Computed values

Task: estimate the r2SCAN+rVV10 result for O<sub>2</sub>(ads) on surface-fluorinated wurtzite-structure ZnO(10-10) with 11.9 F per 100 Å² (non-dissociative adsorption, θ = 0.75 nm⁻²) (remark: the surface is metastable, as it has a lower form).
Answer: shortest nonbonded distance from adsorbate O to surface Zn 3.36 Å and largest change in O-O bond length on adsorption 0.000 Å